Calculated properties

r²SCAN run on Nb3Te4 in P63/m, Ag substituting for Nb, 1 in 12 finished: density of states within about 0.4 eV of the Fermi level = 0.411 states/eV per atom
GGA-PBEsol run on Ti9Zn3C2N in P-3m1 finished: density of states within about 0.4 eV of the Fermi level = 0.627 states/eV per atom, energy of mixing from Ti3ZnN and Ti3ZnC in the Pm-3m structure = -2.072 meV/atom
r2SCAN-L run on ZrTiSi in P31m finished: density of states within about 0.4 eV of the Fermi level = 0.754 states/eV per atom
SOGGA run on TaNbPd12Zn2 in I4/mmm finished: density of states within about 0.4 eV of the Fermi level = 0.497 states/eV per atom, energy of mixing from TaPd6Zn and NbPd6Zn in the P4/mmm structure = 0.115 meV/atom
GGA-PBEsol run on Pb2AsI in R3m, neutral As_Pb defect (3-fold site), supercell size: 28 atoms finished: density of states within about 0.4 eV of the Fermi level = 0.222 states/eV per atom
r2SCAN+rVV10+SOC run on Nb4W2C5 in C2, Se_C defect (site 4 of 5), site fraction 1/15 finished: density of states within about 0.4 eV of the Fermi level = 0.407 states/eV per atom
r²SCAN run on HfNb3V2N6 in P3m1, neutral v_N defect (site 1 of 6), supercell size: 48 atoms finished: density of states within about 0.4 eV of the Fermi level = 0.365 states/eV per atom
r²SCAN run on MgLa3O in Pm-3m, neutral O vacancy, 40-atom cell finished: density of states within about 0.4 eV of the Fermi level = 0.916 states/eV per atom